Crystal; Space group; Method; E_f [eV/atom]
tetragonal LaZnPO; P4/nmm; r²SCAN+rVV10; -2.12
hexagonal Ti35Ta; P-6m2; DFT (r2SCAN); 0.03
orthorhombic LaTi2N2; Immm; DFT (r2SCAN); -1.51
cubic ordered GaAs0.25P0.75; P-43m; hybrid DFT (HSE06); -0.50
orthorhombic ordered TlTe0.5S1.5; Pnma; r²SCAN+rVV10; -0.28
rhombohedral CaSnO3; R-3; DFT (r2SCAN); -2.49
Sc3CoGa3; C2/m; DFT (r2SCAN); -0.58
rhombohedral Ca4MnO5; R-3m; r²SCAN+U; -3.01